Task: estimate the r²SCAN + SOC result for Rb2PdI2Br4 in I4/mmm, no. 139 (remark: The undoped crystal's own electrons and holes change the coefficient by 10 μV/K or more up to 10¹⁸ per cm³ at 300 K, up to 10¹⁹ at 600 K and up to 10²⁰ at 900 K, and the second set's often at heavier doping and lower temperature too. Those values, of which some even have their sign reversed, hang on the gap, and on giving electrons and holes the same relaxation time. r2SCAN usually makes a gap too narrow. HSE06 gives these bands a gap of 0.85 eV).
Answer: intrinsic electron or hole concentration at 300 K 5e+16 cm⁻³, intrinsic electron or hole concentration at 600 K 3e+18 cm⁻³ and intrinsic electron or hole concentration at 900 K 1.7e+19 cm⁻³